Simulation summary

GaAl2N2As in P3m1, #156; LDA; average DOS within approximately ±0.4 eV of the Fermi level 0.136 states/eV per atom